Formula  Space group  Case  Method  Remark  Effective mass of electrons [m_0]  observed
AuScLu<sub>2</sub>O<sub>6</sub>  P-1  -  DFT (r2SCAN)  -  1.80  -
carbon ditelluride (CTe<sub>2</sub>)  Pbcn  -  rVV10  doubtful  0.59  -
Pb<sub>2</sub>ZrBaO<sub>6</sub>  P4mm  -  revTPSS  -  0.22  -
C<sub>34</sub>H<sub>44</sub>  P-1  at 4.5 GPa  DFT-LDA  -  2.03  -
monoclinic C12H8AgN5O3  C2, monoclinic  -  HSE06+D3(BJ)  doubtful  2.90  -
AlNF  C2/m  -  TASK  -  0.36  -
chalcopyrite silver aluminum telluride  -  (100) biaxial strain, ε = -3%  r2SCAN-L  -  0.15  -
Sn<sub>2</sub>SrRb<sub>2</sub>S<sub>4</sub>  C2/m  -  SG4  -  0.42  -
CdAg<sub>2</sub>Cl<sub>4</sub>  C2/m  constrained to the K<sub>2</sub>CdCl<sub>4</sub> lattice  DFT (PBEsol)  -  0.40  -
GaAl<sub>5</sub>P<sub>5</sub>As  Pmm2  shear strain of +6.75% between the [001] and [010] directions  hybrid DFT (HSE06)  -  0.32  -
ramsdellite titanium dioxide  -  +1.5% [010] uniaxial strain  DFT (PBEsol)  -  2.48  unstrained TiO2 (anatase, I41/amd): electron mass = 1 m_e (smallest effective mass, slightly oxygen-deficient)
Li2HgGeS3Se  Cc  -  DFT (r2SCAN)  -  0.20  -
C<sub>18</sub>H<sub>14</sub>N<sub>2</sub>S<sub>4</sub>  P2<sub>1</sub>/c  -  vdW-DF-C09  -  3.19  -
Be<sub>3</sub>Cd<sub>2</sub>S<sub>3</sub>Se<sub>2</sub>  Imm2  -  DFT (PBEsol)  -  0.21  -
Cd<sub>2</sub>ZnMg<sub>3</sub>S<sub>4</sub>Se<sub>2</sub>  P1  -  DFT (r2SCAN)  -  0.22  -
nitrogen (N)  Immm  at 3 GPa  vdW-DF-cx  -  1.59  -
B6NAs5  Pmm2  -  DFT (PBEsol)  doubtful: the gap is so narrow that the bands may be inverted  0.35  -
C6H4BrNO3  P21/c  at 1 GPa  rVV10  doubtful  2.04  -
Pb<sub>3</sub>Mg<sub>2</sub>S<sub>3</sub>Se<sub>2</sub>  Imm2  at 2 GPa  DFT (PBEsol)  -  0.24  -
Ba<sub>3</sub>SSe<sub>2</sub>  Immm  shear strain of +1.5% between the [001] and [100] directions  GLLB-SC  doubtful  0.45  -
boron triiodide (BI<sub>3</sub>)  P6<sub>3</sub>/m  at 6 GPa  DFT (r2SCAN)  -  0.75  -
ε-bismuth oxide  -  -  DFT (r2SCAN)  -  0.60  -
rhombohedral BiFeO3  R3c  -  HISS  -  1.64  -
cadmium cyanamide (CdCN<sub>2</sub>)  R-3m  -  DFT (PBEsol)  -  0.69  -
ordered Ba<sub>0.5</sub>Sr<sub>0.5</sub>WO<sub>4</sub>  I-4  -  hybrid DFT (HSE06)  -  1.82  -
L-Ta<sub>3</sub>LiO<sub>8</sub>  -  -  optB88-vdW  -  1.74  -
CuNaH<sub>2</sub>S<sub>2</sub>  Pm  -  DFT (PBEsol)  -  0.32  -
K<sub>2</sub>TeBr<sub>4</sub>I<sub>2</sub>  C2/m  (010) biaxial strain, ε = -3%  hybrid DFT (HSE06)  -  0.56  -
C<sub>3</sub>H<sub>6</sub>N<sub>8</sub>  P-1  at 1.5 GPa  rVV10  -  4.21  -
ordered In<sub>2</sub>CS<sub>0.5</sub>Se<sub>0.5</sub>  I-4  -  DFT (r2SCAN)  -  0.08  -
SnCdK<sub>2</sub>I<sub>6</sub>  R3  -  MGGAC  -  0.38  -
double perovskite cesium sodium indium chloride  -  -  DFT (r2SCAN)  -  0.47  -